Compound  Symmetry  System  Method  Remark  Result
SiClN(C(CH3)(NCH3))(CH3) adsorbed on Co/Si-terminated CoSi(100)  -  -  r²SCAN+rVV10//rev-vdW-DF2  the same calculation in rev-vdW-DF2 missed its lab check; the slab's lower magnetic state isn't used  formation energy referenced to gas-phase CH4, NH3, SiH4, HCl and H2 1.54 eV
electron-impact dissociative attachment of SiCl3(OAc) gas forming SiCl2(OAc) and Cl⁻  -  -  r²SCAN-D4//ωB97X-D3(BJ)  not checked against measurements  thermodynamic threshold (T = 0 K) 1.05 eV
amorphous In2O3  -  In atom (bonded to 4 O; 3.77 Å from the defect) at an O vacancy holding one H (charge +1; as H on metal; the missing O was bonded to 3 In; nearest metals In at 2.2 Å, In at 2.2 Å, In at 2.3 Å, In at 3.8 Å and In at 3.8 Å)  r2SCAN  not checked against measurements; a learned potential made the glass; without the cell's charged background, about 0.2 eV higher per unit of positive charge; with the core hole its sign may differ  ΔEB(In 1s, initial state) with respect to the pristine-film In average 0.34 eV; initial-state In 1s core-level shift (CLS) from the same atom's binding energy in the pristine structure 0.00 eV
amorphous In-Ga-Zn oxide (In:Ga:Zn = 2:3:1)  -  In atom (bonded to 5 O at 2.11 to 2.21 Å) (the higher in coupling of 2 such), defect-free, quenched sample 2  r2SCAN  such values missed their lab check, which had only other elements; a learned potential made the glass  ¹¹⁵In nuclear quadrupole coupling constant (C_Q) -105 MHz; electric field gradient asymmetry parameter 0.29
bare Mo(110)  -  reaction Hf(NMe2)4 → C8H23HfN4* + H* (by C-H scission; Hf(NMe2)4 = tetrakis(dimethylamido)hafnium) at a full inhibitor layer of ethanol (bound by EtOH → C2H5O* + ½ H2; 5.9 per nm²), 1.54 nm² cell, gas at 10 Pa  transition-state theory on optB88-vdW//r²SCAN+rVV10  not checked against measurements; an unconfirmed saddle; with estimated vibrations  Arrhenius activation energy at 250 °C, relative to the adsorbed state 1.67 eV; log10 of the first-order rate constant for reaction of the adsorbed species, in s⁻¹, at 250 °C -7.0; common logarithm of the rate coefficient for the reverse process (per second) at 250 °C 5.2; log10 of the probability of reaction per gas-surface collision at 250 °C -18.8
oxygen vacancy with incorporated sulfur near the interface between amorphous HfO2 and the amorphous InGaZn4O7 beneath it  -  in the amorphous InGaZn4O7, 0.6 Å away from interface 1  HSE06  one site in one model; this method missed its lab check  one third of the trace of the 33S hyperfine tensor A, atom with the most spin, charge state +3 30.1 MHz
4H-SiC  P6_3mc, #186  Cl_C–F_i, 4H polytype, charge 0, on the C site with 4 Si at 1.88 to 1.90 Å, atom: Cl with 3 Si at 2.06 to 2.47 Å and 1 F at 2.19 Å, part of the defect  PBEsol ΔSCF on r²SCAN geometries  such values missed their lab check, which had only other elements  Cl 2p core-level shift with respect to Cl_C in the +3 charge state -2.12 eV
gas-phase dissociative electron attachment e⁻ + HfF4(SMe2) → HfF4⁻ + Me2S  -  -  ωB97M-V//ωB97X-D3(BJ)  not checked against measurements  thermodynamic threshold (T = 0 K) 0.39 eV
free pair of neutral calcium and selenium atoms  -  putative electronic ground state  scalar-relativistic r²SCAN  -  gap from the lowest to the next electron configuration found with the atoms 1 Å apart 0.21 eV; gap from the lowest to the next electron configuration found with the atoms 1.1 Å apart 0.84 eV; gap from the lowest to the next electron configuration found with the atoms 1.2 Å apart 0.39 eV; gap from the lowest to the next electron configuration found with the atoms 1.3 Å apart 0.14 eV; gap from the lowest to the next electron configuration found with the atoms 1.5 Å apart 0.06 eV; gap from the lowest to the next electron configuration found with the atoms 1.6 Å apart 0.41 eV
Rh  Fm-3m, #225  bound vacancy–boron pair  r²SCAN+rVV10 on rescaled r²SCAN geometries  not checked against measurements  base-10 logarithm of the number of vacancies per host atom needed to bind half of the boron atoms at 100 °C -11.1; base-10 logarithm of the number of vacancies per host atom needed to bind half of the boron atoms at 400 °C -6.7; base-10 logarithm of the number of vacancies per host atom needed to bind half of the boron atoms at 800 °C -4.7
gas-phase dissociative electron attachment e⁻ + Mo(NMe2)4 → Mo(NMe2)3⁻ + NMe2  -  -  r²SCAN-D4//ωB97X-D3(BJ)  not checked against measurements  thermodynamic threshold (T = 0 K) 2.53 eV
H-covered Ge(001)-2×1  -  reaction SiCl2(g) + H* → SiHCl2* (insertion in a surface bond) at a surface Ge atom, 2.56 nm² cell  HSE06-D3(BJ)//r²SCAN+rVV10  not checked against measurements  activation barrier from the adsorbed state 0.64 eV; TS energy vs. separated reactants -0.22 eV; reverse reaction barrier 2.11 eV; Ea,overall (largest energy increase from any state to a later one) 0.64 eV
splitting of a free ClO3 molecule into neutral ClO2 and O fragments  -  -  CCSD(T)//ωB97X-D3(BJ)  not checked against measurements  BDE(0 K) 1.50 eV
H/Si(100)-(2×1) at one H per dimer atom  -  reaction Si-H* + aniline → Si-NHPh* + H2, 1.18 nm² periodic slab model  optB88-vdW//r²SCAN+rVV10  not checked against measurements  reaction energy before product desorption, relative to the separated reactants -0.57 eV; E(separated products) − E(separated reactants) -0.48 eV; desorption energy E_des of the gas-phase product 0.09 eV
amorphous silicon oxycarbide with 9% C and no H (modelled as Si42C10O64)  -  one triplet O2 molecule, at one cell's lowest site, centred 3.1 Å from the nearest atom of the undisturbed glass, closest contact O to O 3.02 Å  PBE0-D3(BJ) on r²SCAN+rVV10 geometries  not checked against measurements; the glass is a bond-switching model; the search can miss sites where the gas takes an electron or reacts  gas insertion energy E_ins (w.r.t. the free gas, negative for binding) -0.20 eV
the gas-phase reaction Ti(NEt2)4 + HF → TiF(NEt2)3 + HNEt2  -  -  ωB97M(2)//PBE0-D3(BJ)  not checked against measurements  ΔH(298 K) of reaction -123.9 kJ/mol
initially clean β-Si3N4(10-10) with 6.0 N/nm² replaced by F (3 F per N)  -  removal of one surface atom as SiF4(g), in-plane supercell area: 1.32 nm2  r²SCAN+rVV10  not checked against measurements; a rebuilt layer, which a real surface needn't reach; an upper bound  lowest removal energy found among the sites, with any ligands supplied by the surface 3.10 eV
the gas-phase dissociative electron attachment e⁻ + MoO2(OH) → MoO(OH) + O⁻  -  -  CCSD(T)//ωB97X-D3(BJ)  not checked against measurements; some of this molecule's thresholds have a large triples correction  thermodynamic threshold (T = 0 K) 4.99 eV
amorphous In-Ga-Zn oxide (In:Ga:Zn = 5:1:6)  -  O atom (bonded to 2 In and 2 Zn; 3.64 Å from the defect) at interstitial H (charge +1; as a hydroxyl; nearest metals Zn at 2.4 Å, Zn at 2.5 Å, In at 2.5 Å, Zn at 2.5 Å and Ga at 2.6 Å)  r2SCAN  not checked against measurements; a learned potential made the glass; without the cell's charged background, about 0.2 eV higher per unit of positive charge; with the core hole its sign may differ  ΔEB(O 1s, initial state) with respect to the pristine-film O average 0.20 eV; initial-state O 1s core-level shift (CLS) from the same atom's binding energy in the pristine structure 0.11 eV
ALD surface step HCOOH* + F* → HCOO* + HF* on Ir(111) with 11.6 nm⁻² of preadsorbed F  -  periodic surface cell of 1.03 square nanometres  harmonic transition-state theory on RPBE//rev-vdW-DF2  only an estimate, as no saddle converged; may be too fast, as any rise to the separated fragments isn't counted  log10 of the forward rate coefficient in s⁻¹ per surface site at 200 °C, for unit coverages of the reactants 7.0; log10 of the forward rate coefficient in s⁻¹ per surface site at 300 °C, for unit coverages of the reactants 8.2; log10 of the forward rate coefficient in s⁻¹ per surface site at 400 °C, for unit coverages of the reactants 9.0
gaseous W(NH2)F5  -  -  ωB97X-D3(BJ)  -  dipole moment 3.95 D
B2 ScCd  Pm-3m  r2SCAN structure  HSE06  -  ⟨vF⟩ 6.21 ×10⁵ m/s
Ga0.75Sc0.25N (wurtzite), Al content 33.3% of cation sites  -  no applied stress, one SQS realization with cell contents Ga20Al16Sc12N48  r²SCAN+rVV10  -  effective CN of Ga 4.0; average bond length of Ga 1.955 Å; effective CN of Al 4.0; average bond length of Al 1.903 Å; effective CN of Sc 4.0; average bond length of Sc 2.074 Å
amorphous 3:1:2 indium-gallium-zinc oxide  -  O atom (neighbours In at 2.16 Å (which has 5 O), In at 2.16 Å (5 O), Ga at 2.17 Å (5 O), In at 2.24 Å (6 O)), sample 4, generated by quenching, no defect introduced  r2SCAN  not checked against measurements; a learned potential made the glass  ΔEB(O 1s, initial state) with respect to the pristine-film O average -0.35 eV